DFT results

At the DFT-r2SCAN level, Ni4InSb12 [Im-3] shows an interband ε2 (3 eV) of 21 and an interband ε2 (5 eV) of 6.4.
At the r2SCAN+rVV10 shifted to the HSE06 gap level, KBa3US6 [R-3c] shows a refractive index at 589 nm (across c) of 2.33 and a refractive index at 589 nm (along c) of 2.28.